First-principles data

[r2SCANh] Cu11O8(AsO4)2 (#2): cell volume per atom = 11 Å3/atom
[r2SCAN] ytterbium mercury iodide YbHgI2 (#164): cell volume per atom = 41 Å3/atom
[r2SCAN+rVV10] FeTe4 (Cmcm): heat of formation = 0.1 eV atom⁻¹
[r2SCAN+U+rVV10] BaFe2O3(OH)2·9H2O (#2): volumetric mass density = 2.54 g/cm3, energy above the convex hull of competing phases = 39 meV/atom
[HSE06] lithium copper manganese selenide LiCuMn3Se4 (#215): theoretical bandgap = 3.1 eV
[r2SCAN] tungsten rhenium osmium carbide WRe2Os2C2 (#194): net magnetization = 0.0 Bohr magnetons per atom
[r2SCAN+rVV10] RhNb2O7 (P1): volumetric mass density = 5.81 g/cm3, energy above the convex hull of competing phases = 87 meV/atom, cohesive energy = 6.20 eV atom⁻¹
[r2SCAN] SrSiAs2 (I-42d): B0 = 50 GPa
[HSE06 fit to orders] La2CuO4 (Cmce), transition: Néel: MFA antiferromagnetic ordering temperature T_N by total-energy mapping with the HSE06 hybrid functional = 588 K, paramagnetic Curie temperature θp by energy-mapping analysis with HSE06 = -713 K, HSE06 spin-wave bandwidth from exchange constants fitted to magnetic orderings = 314 meV, HSE06 magnon velocity vm by the energy-mapping method = 120.6 km/s
[r2SCAN+rVV10] Th3IrH4O4 (Amm2): B0 = 162 GPa
[HSE06] potassium copper fluoride K3Cu2F9 (#167): theoretical bandgap = 3.9 eV
[r2SCAN+rVV10] AlNbMoO7 (Cm), no spin: heat of formation = -2.6 eV atom⁻¹
[r2SCAN+rVV10] Ge3MoSe6 (#156): net magnetization = 0.0 Bohr magnetons per atom
[r2SCAN] Ba6MgHf3RuOsO18 (Pm): largest local moment = 1.49 μB, magnetisation μ0M = 0.00 T, energy change from FM to the most stable non-FM ordering = -35.2 meV per magnetic atom
[r2SCAN] FeCoGe4 (P4/nbm): B0 = 114 GPa
[r2SCAN+rVV10] chromium tin sulfide Cr2Sn2S5 (#13): largest local moment = 2.72 μB, magnetisation μ0M = 0.00 T, energy change from FM to the most stable non-FM ordering = -1 meV per magnetic atom
[r2SCAN+rVV10] lanthanum zinc zirconium oxide La2ZnZrO6 (#14): net magnetization = 0.0 Bohr magnetons per atom
[r2SCAN+rVV10] rubidium titanium telluride RbTiTe2 (#166) (remark: the magnetic order is undecided): net magnetization = 0.2 Bohr magnetons per atom
[r2SCAN] calcium niobium sulfide CaNb2S6 (#1): cell volume per atom = 23 Å3/atom
[r2SCAN] lithium actinium vanadium oxide Li2AcV2O6 (#51): cell volume per atom = 11 Å3/atom
[the relaxation of a second structure type (r2SCAN+rVV10)] lithium astatide (#194): Eg(rock salt) − Eg(starting phase) at the DFT level = 0.01 eV, ΔV/V0 (original phase → B1) = 0.50 %
[G0W0 from HSE06 with spin-orbit coupling] WTc2Si (Fm-3m), start: HSE06: G0W0 class margin = 0.34 eV, E_inv (G0W0, negative for inverted bands) = -1.79 eV, lasting inversion energy from one-shot GW = 0.00 eV
[r2SCAN] intermetallic V3W5Cu2 (#129) (remark: the magnetic order is undecided): largest local moment = 0.95 μB, magnetisation μ0M = 0.00 T, Fermi-level spin polarization magnitude = 0.00 %, energy change from FM to the most stable non-FM ordering = -2 meV per magnetic atom
[r2SCAN] NaCaAs (P4/nmm): net magnetization = 0.0 Bohr magnetons per atom